First-principles data

Task: estimate the r2SCAN result for a Ga atom (bonded to 4 O; 3.10 Å from the defect) at interstitial H (charge +1; as a hydroxyl; nearest metals Ga at 2.2 Å, In at 2.6 Å, In at 3.0 Å, Ga at 3.1 Å and In at 3.2 Å) in amorphous In-Ga mixed oxide with a molar In-to-Ga ratio of 3:1 (remark: not checked against measurements; a learned potential made the glass; without the cell's charged background, about 0.2 eV higher per unit of positive charge; with the core hole its sign may differ).
Answer: initial-state gallium 1s core-electron binding energy minus its mean value in the film without defects -0.04 eV and initial-state Ga 1s core-level shift (CLS) from the same atom's binding energy in the pristine structure 0.00 eV